First-principles data

When the He interstitial in cubic calcium scandium oxide (CaSc2O4) (Fd-3m, No. 227) is calculated with DFT (PBEsol), the binding energy of one added He atom is -0.79 eV, the volume that one added He atom takes up is 2.5 Å³ and the change of the cell's net moment with one He atom added is 0.00 μB.
When interstitial He in ScHf6TiN10 (Cm) is calculated with DFT (r2SCAN), the binding energy of one added He atom is -2.05 eV, the volume that one added He atom takes up is 7.0 Å³ and the change of the cell's net moment with one He atom added is 0.00 μB.
We ran DFT (r2SCAN) on the He interstitial in cubic Ba2U2O7 (Fd-3m, No. 227) and found that its binding energy of one added He atom is -0.64 eV, its volume that one added He atom takes up is 2.2 Å³ and its change of the cell's net moment with one He atom added is 0.00 μB.
When the He interstitial in tetragonal ScTc4Ge2 (P42/mnm, No. 136) is calculated with DFT (r2SCAN) (remark: in a cell of 28 atoms), the binding energy of one added He atom is -2.20 eV and the volume that one added He atom takes up is 5.1 Å³.
When interstitial He in KHf4Ta2N9 (C2/m) is calculated with DFT (r2SCAN), the binding energy of one added He atom is -0.03 eV, the volume that one added He atom takes up is 1.6 Å³ and the change of the cell's net moment with one He atom added is 0.00 μB.
We ran DFT (r2SCAN) on interstitial He in YSc8GaS10 (P-1) and found that its binding energy of one added He atom is -0.37 eV, its volume that one added He atom takes up is 3.9 Å³ and its change of the cell's net moment with one He atom added is 0.00 μB.
We ran DFT (r2SCAN) on interstitial He in NaZr8TaC8Bi2 (R-3m) and found that its binding energy of one added He atom is -0.76 eV, its volume that one added He atom takes up is 3.9 Å³ and its change of the cell's net moment with one He atom added is 0.00 μB.
When the He interstitial in tetragonal Rh2HfIn (I4/mmm, No. 139) is calculated with DFT (r2SCAN) (remark: in a cell of 16 atoms), the binding energy of one added He atom is -4.11 eV and the volume that one added He atom takes up is 10.6 Å³.
We ran DFT (r2SCAN) on the He interstitial in hexagonal Lu2ReRu3 (P63/mmc, No. 194) (remark: in a cell of 12 atoms) and found that its binding energy of one added He atom is -3.11 eV and its volume that one added He atom takes up is 5.6 Å³.
When interstitial He in ZrO (C2/m) is calculated with DFT (r2SCAN), the binding energy of one added He atom is -0.57 eV, the volume that one added He atom takes up is 2.0 Å³ and the change of the cell's net moment with one He atom added is 0.00 μB.
We ran DFT (r2SCAN) on the He interstitial in orthorhombic RbScO2 (Pna21, No. 33) and found that its binding energy of one added He atom is -0.46 eV, its volume that one added He atom takes up is 5.3 Å³ and its change of the cell's net moment with one He atom added is 0.00 μB.
We ran DFT (r2SCAN) on interstitial He in ScTi3Pt3AuGe4 (Pmm2) and found that its binding energy of one added He atom is -1.03 eV, its volume that one added He atom takes up is 2.9 Å³ and its change of the cell's net moment with one He atom added is 0.00 μB.
We ran DFT (r2SCAN) on the He interstitial in hexagonal NaSc2Al7C7 (P-6m2, No. 187) and found that its binding energy of one added He atom is -0.91 eV, its volume that one added He atom takes up is 4.0 Å³ and its change of the cell's net moment with one He atom added is 0.00 μB.
We ran DFT (r2SCAN) on the He interstitial in orthorhombic Zr3As2 (Pnma, No. 62) and found that its binding energy of one added He atom is -2.06 eV, its volume that one added He atom takes up is 4.2 Å³ and its change of the cell's net moment with one He atom added is 0.00 μB.
When the He interstitial in monoclinic Na2Pd3Pt3GeSi3 (Cm, No. 8) is calculated with DFT (r2SCAN) (remark: in a cell of 12 atoms), the binding energy of one added He atom is -0.77 eV and the volume that one added He atom takes up is 2.8 Å³.
When the He interstitial in orthorhombic potassium metatitanate (K2TiO3) (Cmce, No. 64) is calculated with DFT (r2SCAN) (remark: in a cell of 24 atoms), the binding energy of one added He atom is -0.34 eV and the volume that one added He atom takes up is 8.4 Å³.
When the He interstitial in rhombohedral Hf2IrPdSnAs (R3m, No. 160) is calculated with DFT (r2SCAN), the binding energy of one added He atom is -1.01 eV, the volume that one added He atom takes up is 2.5 Å³ and the change of the cell's net moment with one He atom added is 0.00 μB.
When the He interstitial in monoclinic V2Mo2C3 (C2/m, No. 12) is calculated with DFT (r2SCAN), the binding energy of one added He atom is -3.84 eV, the volume that one added He atom takes up is 9.5 Å³ and the change of the cell's net moment with one He atom added is 0.00 μB.
When the He interstitial in tetragonal Y2TeO6 (P42/mnm, No. 136) is calculated with DFT (r2SCAN), the binding energy of one added He atom is -0.54 eV, the volume that one added He atom takes up is -20.7 Å³ and the change of the cell's net moment with one He atom added is 0.00 μB.
When the He interstitial in monoclinic Sc2Zr3N6 (C2/m, No. 12) is calculated with DFT (r2SCAN) (remark: in a cell of 22 atoms), the binding energy of one added He atom is -0.61 eV and the volume that one added He atom takes up is 1.8 Å³.
When interstitial He in MgHf5TiTaN10 (Cm) is calculated with DFT (r2SCAN), the binding energy of one added He atom is -1.19 eV, the volume that one added He atom takes up is 7.6 Å³ and the change of the cell's net moment with one He atom added is 0.00 μB.
When interstitial He in Nb5S2 (I4/mmm) is calculated with r²SCAN+rVV10, the binding energy of one added He atom is -1.90 eV, the volume that one added He atom takes up is 33.0 Å³ and the change of the cell's net moment with one He atom added is 0.00 μB.
We ran DFT (r2SCAN) on the He interstitial in orthorhombic Al2VO5 (Cmcm, No. 63) and found that its binding energy of one added He atom is -0.63 eV, its volume that one added He atom takes up is 1.3 Å³ and its change of the cell's net moment with one He atom added is 0.00 μB.
We ran DFT (r2SCAN) on the He interstitial in trigonal BaTa3W3N9 (P31m, No. 157) and found that its binding energy of one added He atom is -0.11 eV, its volume that one added He atom takes up is 0.9 Å³ and its change of the cell's net moment with one He atom added is -0.04 μB.
When the He interstitial in monoclinic ZnZr6N3 (P21/m, No. 11) is calculated with DFT (r2SCAN), the binding energy of one added He atom is -2.05 eV, the volume that one added He atom takes up is 5.8 Å³ and the change of the cell's net moment with one He atom added is 0.00 μB.
When the He interstitial in rhombohedral Mg2Ta5C6 (R-3m, No. 166) is calculated with DFT (r2SCAN), the binding energy of one added He atom is -1.67 eV, the volume that one added He atom takes up is 5.1 Å³ and the change of the cell's net moment with one He atom added is 0.00 μB.
When the He interstitial in monoclinic Hf5N6 (C2/m, No. 12) is calculated with DFT (r2SCAN), the binding energy of one added He atom is -0.72 eV, the volume that one added He atom takes up is 1.8 Å³ and the change of the cell's net moment with one He atom added is 0.00 μB.
When the He interstitial in monoclinic Lu6Hf3N10 (C2/m, No. 12) is calculated with DFT (r2SCAN), the binding energy of one added He atom is -0.59 eV, the volume that one added He atom takes up is 1.5 Å³ and the change of the cell's net moment with one He atom added is 0.00 μB.
We ran DFT (r2SCAN) on the He interstitial in rhombohedral Sc3Nb2C4 (R-3m, No. 166) and found that its binding energy of one added He atom is -1.82 eV, its volume that one added He atom takes up is 5.1 Å³ and its change of the cell's net moment with one He atom added is 0.00 μB.
When the He interstitial in triclinic IrSi5P3 (P1, No. 1) is calculated with DFT (r2SCAN), the binding energy of one added He atom is -1.62 eV, the volume that one added He atom takes up is 4.5 Å³ and the change of the cell's net moment with one He atom added is 0.00 μB.
When interstitial He in Na3VO4 (Pnma) is calculated with DFT (r2SCAN) (remark: in a cell of 32 atoms), the binding energy of one added He atom is -0.19 eV and the volume that one added He atom takes up is 3.4 Å³.
When the He interstitial in orthorhombic gallium orthoarsenate (GaAsO4) (C2221, No. 20) is calculated with DFT (r2SCAN), the binding energy of one added He atom is -0.29 eV, the volume that one added He atom takes up is 13.9 Å³ and the change of the cell's net moment with one He atom added is 0.00 μB.